When BaSr2CaZr2Ti2O12 in R3m is calculated with LAK, the CBM effective mass is 1.07 mₑ.
We ran PBEsol on BeZnCd4Te6 in Cm and found that its CBM effective mass is 0.09 mₑ.
We ran mTASK on an ultrathin sheet of Al3B5N5P3 in Cm (2 monolayers) and found that its CBM effective mass is 0.54 mₑ.
We ran r2SCAN+D3(BJ)-ATM on W2Mo3S2Se8 in Cm (remark: doubtful) and found that its CBM effective mass is 0.67 mₑ.